Within SCAN, cubic MgY3N (Pm-3m, #221) ((001) biaxial strain, ε = -3%) is found to have a volume of 22.2 Å³ per atom.